Calculated properties

Compound, Theory, Remark, hop frequency per pathway on the terrace at 25 °C [s⁻¹], hop frequency per pathway on the terrace at 100 °C [s⁻¹], hop frequency per pathway on the terrace at 250 °C [s⁻¹], hop frequency per pathway on the terrace at 400 °C [s⁻¹]
isolated Ir adatom at an Sn-alloyed B-type step edge on Ir(111) (Sn in alternate edge sites), transition-state theory on RPBE with r2SCAN+rVV10's prefactor, "the same calculation in r2SCAN+rVV10 missed its lab check on barriers; the adatom is metastable, as it's lower once it enters or rearranges the surface; the added element's arrangement is assumed", 1.5e+07, 1.6e+08, 2.5e+09, 1.1e+10
isolated Cu adatom at an Ag-alloyed B-type step edge on Cu(111) (Ag in alternate edge sites), transition-state theory on r2SCAN+rVV10, "this method missed its lab check on barriers; the adatom is metastable, as it's lower once it enters or rearranges the surface; the added element's arrangement is assumed; only a scale, as the barrier is under 3 kT", 1.6e+11, 2.6e+11, 4.7e+11, 6.4e+11
"single Rh adatom at an Mg-substituted A-type step of Rh(111), with every second edge atom replaced by Mg", transition-state theory on r2SCAN+rVV10 with PBEsol's prefactor, "this method missed its lab check on barriers; the adatom is metastable, as it's lower once it enters or rearranges the surface; the slab's magnetism may be an artefact; the added element's arrangement is assumed", 2.2e+08, 1.4e+09, 1.2e+10, 3.8e+10